Simulation summary

β-phase Ga2O3 (C2/m) at a doping level of 1.6×10²¹ cm⁻³ (Ti substituting for 4.17% of the Ga atoms), dopants: neutral and periodic, site neighbors: 6 O, lattice: undoped r2SCAN, site symmetry: m, SOC: off / TASK on r2SCAN geometries (remark: not checked against measurements) / theoretical mean energy of the majority-spin Ti d level in the gap (above the valence band edge): 3.94 eV / theoretical bottom of the majority-spin Ti d level in the gap (above the valence band edge): 3.92 eV / theoretical top of the majority-spin Ti d level in the gap (above the valence band edge): 3.96 eV / filling of the majority-spin Ti d level in the gap: 100 % / share on Ti of the majority-spin Ti d level in the gap: 89 %